Simulation summary

## amorphous In-Ga-Zn-O (In:Ga:Zn = 2:3:1), O atom (bonded to 1 In and 2 Ga; to 3 Ga without the defect; 3.76 Å from the defect) at interstitial H (charge -1; as a hydroxyl; nearest metals Ga at 2.1 Å, Ga at 2.3 Å, In at 2.4 Å, Zn at 2.7 Å and Zn at 3.2 Å)
LAK on r2SCAN geometries results
remark: such values missed their lab check; a learned potential made the glass; the structure isn't a minimum in HSE06; metals trap two of the electrons, and in HSE06 such forms are almost never as stable as charge +1
NQCC C_Q for ¹⁷O: 4.39 MHz